{"formula": "hexagonal FSeY", "sg": "P63/mmc", "xc": "LDA", "E_f [eV/atom]": -3.1}
{"formula": "trigonal Mo3SSe5", "sg": "P3m1", "xc": "r²SCAN+rVV10", "E_f [eV/atom]": -0.5}
{"formula": "tetragonal MoRh", "sg": "P4/mmm", "xc": "LAK", "E_f [eV/atom]": -0.1}
{"formula": "monoclinic O7Sr2Ta2", "sg": "C2/m", "xc": "r²SCAN", "E_f [eV/atom]": -3.2}
{"formula": "cubic FO4Rb3S", "sg": "P-43m", "xc": "HSE06", "E_f [eV/atom]": -2.1}
{"formula": "monoclinic AsPTe3", "sg": "Cm", "xc": "LDA", "remark": "doubtful: it includes the strain energy of another functional's geometry", "E_f [eV/atom]": 0.1}
{"formula": "tetragonal GeTa2", "sg": "I4/mmm", "xc": "PBEsol", "E_f [eV/atom]": -0.2}
{"formula": "trigonal Hf2PbSe8Zr", "sg": "P3m1", "xc": "HSE06+D3(BJ)", "E_f [eV/atom]": -1.2}
{"formula": "monoclinic LiS2Y", "sg": "P2/m", "xc": "WC", "remark": "doubtful: it includes the strain energy of another functional's geometry", "E_f [eV/atom]": -1.9}
{"formula": "cubic Cu3Sn", "sg": "Pm-3m", "xc": "LDA", "E_f [eV/atom]": 0.1, "experiment": "Cu3Sn (phase not stated): formation enthalpy -8 kcal/mol (298 K)"}
{"formula": "SrMgIn2Al", "sg": "I-4m2", "xc": "HSE06", "remark": "doubtful: it includes the strain energy of another functional's geometry", "E_f [eV/atom]": -0.3}
{"formula": "cubic GeReRhRu", "sg": "F-43m", "xc": "HSE06", "E_f [eV/atom]": 0.3}
{"formula": "B3 CaO", "xc": "SevenNet-0 (machine-learned potential)", "E_f [eV/atom]": -2.8, "experiment": "CaO (Fm-3m): formation enthalpy -634.29 kJ/mol (298 K)"}
{"formula": "tetragonal Sc2Y", "sg": "I4/mmm", "xc": "PET-OMAD-S (machine-learned potential)", "E_f [eV/atom]": 0.1}
{"formula": "rhombohedral Be3MgSeTe3", "sg": "R3m", "xc": "SevenNet-l3i5 (machine-learned potential)", "E_f [eV/atom]": -0.5}
{"formula": "triclinic ordered Ag2ZnSiSe3.5S0.5", "sg": "P1", "xc": "PBEsol", "E_f [eV/atom]": -0.4}
{"formula": "HfZnNiAl", "sg": "P63mc", "xc": "PBEsol", "E_f [eV/atom]": -0.5}
{"formula": "tetragonal LiRbSe2Zn", "sg": "I-4m2", "xc": "PBEsol", "E_f [eV/atom]": -1.1}
{"formula": "tetragonal Al5Cu4Pt", "sg": "P4/mmm", "xc": "optB88-vdW", "remark": "doubtful: it includes the strain energy of another functional's geometry", "E_f [eV/atom]": -0.3}
{"formula": "monoclinic BaCdZn", "sg": "C2/m", "xc": "PET-OMat-S (machine-learned potential)", "E_f [eV/atom]": -0.3}
{"formula": "tetragonal Al2BInSb4", "sg": "I-4", "xc": "PBEsol", "E_f [eV/atom]": 0.1}
{"formula": "trigonal Cl6Na2Th", "sg": "P-31m", "xc": "vdW-DF2", "E_f [eV/atom]": -2.3}
{"formula": "ScPd2Zn", "sg": "P4/mmm", "xc": "rVV10", "E_f [eV/atom]": -0.7}
{"formula": "rhombohedral BGa4P4Sb", "sg": "R3m", "xc": "PBEsol+D3(BJ)", "remark": "doubtful: it includes the strain energy of another functional's geometry", "E_f [eV/atom]": -0.1}